Calculated properties

Calculations on a (112̄0) slab of rhombohedral Ti₄Co₃Pd (R3̄m) (4.2 Å thick film) with DFT (PBEsol) yield a net magnetization of 0.0 μ_B/atom.